DFT results

formula, symmetry, case, theory, remark, result, experimental value
Ga1 Ni4 Ta1 (010), C2/m, 7.8 Å slab, hybrid DFT (HSE06), -, density of states within about 0.2 eV of the Fermi energy 0.450 states/eV per atom, -
NiAg2Cu4, I4mm, -, r2SCAN+rVV10, -, formation energy per atom 0.08 eV atom⁻¹, -
RbInMo2O8, P-3m1, "N substituting for O (1-fold site), 1 in 24", hybrid DFT (HSE06), -, calculated maximum gap around the Fermi energy 2.865 eV; calculated highest occupied to lowest unoccupied eigenvalue gap 1.542 eV; total spin moment m_s of the cell 1 μB; maximum atom-resolved spin moment 0.561 μB, -
Ba1 Pt2 Sc2, I4/mmm, "Zr dopant on a Sc site (ZrSc), substituted fraction x = 1/10", DFT-PBEsol, "doubtful: the average over energy may be far from the value at the Fermi level itself, and can even change the other way", density of states within about 0.4 eV of the Fermi energy 0.821 states/eV per atom, -
CuTa2O6, Immm, "Al substituting for Cu (site 2 of 2), 1 in 4", LC-ωPBE, -, calculated highest occupied to lowest unoccupied eigenvalue gap 4.917 eV; total spin moment m_s of the cell 2 μB; maximum atom-resolved spin moment 0.756 μB, -
Ag1 Ga1 P2 Se6, C2, -, HSE06+D3, -, median optical transition energy E_med 5.714 eV, -
As2 Bi1 S3 Y6, P-1, "neutral vacancy on the S sublattice (VS) (site 1 of 2), 36-atom simulation cell", DFT (r2SCAN), -, density of states within about 0.4 eV of the Fermi energy 0.340 states/eV per atom, -
F8 Hf1 Sn2, C2/m, "two-dimensional (2D) nanosheet, 1-layer", HISS, doubtful, directional harmonic mean hole mass ⟨1/m_h*⟩⁻¹ 2.004 m_0, -
Ga2 Hf6 N1, P-3m1, -, PET-OMAD-S (machine-learned potential), -, Voigt–Reuss–Hill shear modulus 49.40 GPa; VRH Young's modulus 130.5 GPa; C11 193.1 GPa; C12 96.32 GPa; C13 77.51 GPa; C33 205.3 GPa, -
Fr2 H4 Ni1, I4/mmm, -, DD-r2SCANH, -, calculated band gap E_g 3.85 eV, -
N1 Nb3 (100), Pnma, 8.2 Å slab, PET-MAD-S 1.6 (machine-learned potential), -, specific surface energy 2.46 J/m^2, -
YZr2N3, P-3m1, -, BEEF-vdW, doubtful: it includes the strain energy of another functional's geometry, formation energy per atom -1.71 eV atom⁻¹, -
C1 N2 Zr6, P-31m, -, DFT-PBEsol, -, density of states within about 0.4 eV of the Fermi energy 0.830 states/eV per atom, -
Sr2ScBiO6, R-3, -, DFT-PBEsol, -, highest phonon frequency at q = 0 for the cell used in the calculation 694.4 cm^-1, -
Nb1 Ni2 Ti1, Imma, -, DFT-PBEsol, -, bulk modulus B 188 GPa, -
Mg1 Se1, R3m, "P dopant on a Se site (PSe) (site 3 of 3), substituted fraction x = 1/12", DFT-PBEsol, -, calculated maximum gap around the Fermi energy 2.042 eV; calculated highest occupied to lowest unoccupied eigenvalue gap 0.000 eV, "undoped Mg1 Se1 (zinc blende, F-43m): band gap = 4.05 eV (300 K)"